DFT results

GGA-PBEsol predicts that orthorhombic Zr2Nb2MoAl (space group Cmcm, No. 63) has a cell volume per atom of 18 Å³ per atom.